Simulation summary

formula, symmetry, theory, remark, top optical phonon [cm-1]
Br₂Cl₄HfNa₂, I4/m, r2SCAN+D3(BJ)-ATM, without LO-TO splitting, 311